Task: estimate the r²SCAN result for orthorhombic NaInOS (space group No. 26).
Answer: formation energy per atom -1.41 eV atom⁻¹

Q: What does r²SCAN give for cubic Ca2AgIn (space group No. 225)?
A: The ħω_p is 5.53 eV, the RMS Fermi velocity is 7.31 ×10⁵ m/s and the product of resistivity and mean free path is 12.2 ×10⁻¹⁶ Ω m².

Q: What does r²SCAN+rVV10 give for CsCl-type SnTe?
A: The CIE L* is 79, the CIE 1976 a* coordinate is -3, the yellowness (b*) is -12 and the CIE 1976 a,b chroma is 12.

Q: What does HSE give for CuScZrS4 (space group Imma)?
A: The calculated smallest valence-to-conduction band separation at the same k-point is 0.75 eV, the bandgap calculated with spin–orbit coupling (SOC) is 0.75 eV and the calculated direct gap Eg,dir with spin-orbit coupling included is 0.75 eV.

Task: estimate the r²SCAN result for orthorhombic MgIr2Ga3 (space group No. 65).
Answer: Ir 5d contribution to N(EF) in states per eV per Ir atom 0.29, Ga 4s contribution to N(EF) in states per eV per Ga atom 0.020 and Ga 4p contribution to N(EF) in states per eV per Ga atom 0.23

Q: What does r²SCAN+rVV10 give for tetragonal Sr2ZnO2IBr (space group No. 107)?
A: The modulus of the oxygen nuclear quadrupole coupling e²Qq/h is 3.80 MHz, the highest O NQR frequency is 1.10 MHz, the Vzz(I) is 9.16 ×10²¹ V/m², the I quadrupolar asymmetry parameter ηQ is 0.00, the modulus of the iodine nuclear quadrupole coupling e²Qq/h is 152 MHz and the highest I NQR frequency is 45.7 MHz.

Q: What does r²SCAN give for orthorhombic PbSbO2At (space group No. 63)?
A: The Vzz(O) is -4.52 ×10²¹ V/m², the O quadrupolar asymmetry parameter ηQ is 0.98, the modulus of the oxygen nuclear quadrupole coupling e²Qq/h is 2.80 MHz, the highest O NQR frequency is 0.742 MHz, the Vzz(At) is 28.4 ×10²¹ V/m² and the At quadrupolar asymmetry parameter ηQ is 0.56.

Q: What does r²SCAN shifted to the HSE06 gap give for hexagonal Li3Sb (space group P63/mmc)?
A: The ordinary refractive index at 589 nm is 3.17 and the index of refraction for c-polarized light (589 nm) is 3.18.

Q: What does r²SCAN+rVV10 give for BaCa2SbP (space group P4mm)?
A: The modulus of elasticity in shear is 11.8 GPa, the tensile modulus is 31.2 GPa, the transverse contraction ratio is 0.32, the D_calc is 3.26 g/cc, the K is 27.8 GPa and the universal anisotropic index is 2.1.

Q: What does r²SCAN give for trigonal BaIrSbO6 (space group No. 149)?
A: The maximum sphere-projected spin moment is 0.85 Bohr magnetons.

Q: What does r²SCAN+rVV10 give for trigonal MgSb4Se7 (space group No. 164)?
A: The E above hull is 24 meV atom⁻¹, the cohesive energy is 3.12 eV atom⁻¹, the D_calc is 5.63 g/cc and the spin-orbit-corrected formation energy per atom is -0.454 eV atom⁻¹.

Task: estimate the r²SCAN result for the 99Ru Mössbauer spectrum of Y3RuGa3 (space group C2/m).
Answer: ruthenium isomer shift referenced to metallic ruthenium -0.29 mm/s, e²qQ for Ru -0.50 mm/s, Vzz(Ru) -6.44 ×10²¹ V/m² and Ru quadrupolar asymmetry parameter ηQ 0.18

Task: estimate the r²SCAN+rVV10 result for orthorhombic RbPtPaS3 (space group No. 63).
Answer: electron effective mass me* along the a direction 3.9 mₑ and electron effective mass along the c axis 50 mₑ

Q: What does r²SCAN shifted to the HSE06 gap give for RbAsH2 (space group Pmmn)?
A: The calculated absorption onset energy minus bandgap is 0.04 eV, the direct absorption edge (α = 10 μm⁻¹) is 3.45 eV, the direct optical absorption coefficient α at λ = 589 nm is 0.00 per μm and the ideal solar conversion efficiency of a 0.5 micron thick PV cell without phonon-assisted absorption is 12.1 %.

Q: What does r²SCAN give for hexagonal La3FeAl3Ge2 (space group No. 189)?
A: The 5d-projected electron count per La site in the occupied bands is 2.3, the La 5d-band center vs. EF (occupied states) is -2.35 eV, the 4f-projected electron count per La site in the occupied bands is 0.2, the La 4f-band center vs. EF (occupied states) is -1.61 eV, the 3d-projected electron count per Fe site in the occupied bands is 6.7 and the Fe 3d-band center vs. EF (occupied states) is -2.40 eV.

Q: What does r²SCAN+rVV10 give for Li2TeBr6 (space group P-31m)?
A: The electron eff. mass (ab plane) is 1.1 mₑ and the electron effective mass along the c axis is 0.79 mₑ.

Q: What does r²SCAN+rVV10 shifted to the HSE06 gap give for monoclinic Cs3RbAg2As2 (space group No. 6)?
A: The zero-frequency electronic refractive index is 2.58, the ε∞ is 6.65, the refractive index at 589 nm is 3.21, the long-wavelength birefringence is 0.337, the optical birefringence at 589 nm is 0.855 and the direct absorption edge (α = 1 μm⁻¹) is 1.87 eV.

Task: estimate the r²SCAN+rVV10 result for hexagonal K4NaAuP2 (space group No. 194).
Answer: Bader volume averaged over K sites 24.3 Å3, Bader volume averaged over Na sites 12.6 Å3, Bader volume averaged over Au sites 39.1 Å3 and Bader volume averaged over P sites 46.0 Å3

Task: estimate the r²SCAN result for monoclinic Pt3CuZn (space group No. 15).
Answer: Bader volume averaged over Pt sites 16.9 Å3, Bader volume averaged over Cu sites 10.3 Å3 and Bader volume averaged over Zn sites 9.9 Å3

Task: estimate the r²SCAN result for orthorhombic Ca3IrIn (space group No. 69).
Answer: bulk modulus 45 GPa

Q: What does r²SCAN give for tetragonal Ti2MnNiIr2Ga2 (space group No. 115)?
A: The Bader volume averaged over Ti sites is 9.2 Å3, the Bader volume averaged over Mn sites is 12.0 Å3, the Bader volume averaged over Ni sites is 12.6 Å3, the Bader volume averaged over Ir sites is 21.4 Å3 and the Bader volume averaged over Ga sites is 12.7 Å3.

Task: estimate the r²SCAN result for rhombohedral LaNi2Si (space group No. 166).
Answer: spectral width of the hyperbolic regime 0.00 eV and mean imaginary part of the interband dielectric function from 800 to 2500 nm 26

Task: estimate the r²SCAN result for tetragonal Fe3Rh2 (space group No. 139).
Answer: ρλ product along the least favorable axis 11.0 ×10⁻¹⁶ Ω m² and spin polarisation of the current 69 %

Task: estimate the r²SCAN+U result for juangodoyite Na2Cu(CO3)2 (space group P21/c).
Answer: Vzz(Na) 0.65 ×10²¹ V/m², Na quadrupolar asymmetry parameter ηQ 0.69, modulus of the sodium nuclear quadrupole coupling e²Qq/h 1.63 MHz, highest Na NQR frequency 0.875 MHz, Vzz(Cu) -8.61 ×10²¹ V/m² and Cu quadrupolar asymmetry parameter ηQ 0.18

Task: estimate the r²SCAN result for cubic Hg3TeO6 (space group No. 206).
Answer: average Bader charge of Hg 1.08 e, average Bader charge of Te 3.36 e and average Bader charge of O -1.10 e

Task: estimate the r²SCAN+U result for cubic Cu2MgMn3O8 (space group No. 212).
Answer: formation energy per atom -1.80 eV atom⁻¹

Task: estimate the r²SCAN+U result for orthorhombic BiCrTaO6 (space group No. 35).
Answer: modulus of elasticity in shear 86.2 GPa, tensile modulus 225 GPa, transverse contraction ratio 0.31, D_calc 8.15 g/cc, K 190 GPa and universal anisotropic index 1.9

Task: estimate the r²SCAN result for monoclinic RbNa3Cu2As2 (space group No. 6).
Answer: splitting of the top two valence bands 0.03 eV

Q: What does r²SCAN shifted to the HSE06 gap give for triclinic Ba4ZrN4 (space group No. 2)?
A: The calculated absorption onset energy minus bandgap is 0.23 eV, the direct absorption edge (α = 10 μm⁻¹) is 2.79 eV, the direct optical absorption coefficient α at λ = 589 nm is 1.1 per μm and the ideal solar conversion efficiency of a 0.5 micron thick PV cell without phonon-assisted absorption is 21.0 %.

Q: What does r²SCAN give for monoclinic TiTaNb2Mo (space group No. 11)?
A: The closest Ti–Mo contact distance is 2.69 angstrom, the closest Nb–Mo contact distance is 2.72 angstrom and the closest Ta–Mo contact distance is 2.75 angstrom.

Task: estimate the r²SCAN result for monoclinic Ca8AgGa2 (space group No. 12).
Answer: Ca 3d contribution to N(EF) in states per eV per Ca atom 0.44, Ag 4d contribution to N(EF) in states per eV per Ag atom 0.021, Ga 4s contribution to N(EF) in states per eV per Ga atom 0.010 and Ga 4p contribution to N(EF) in states per eV per Ga atom 0.59

Task: estimate the r²SCAN result for monoclinic Ag2GeO2F2 (space group No. 12).
Answer: 2p-projected electron count per O site in the occupied bands 5.0, centre of gravity of the occupied O 2p states with respect to the top of the valence band -2.87 eV, 2p-projected electron count per F site in the occupied bands 5.6 and centre of gravity of the occupied F 2p states with respect to the top of the valence band -4.15 eV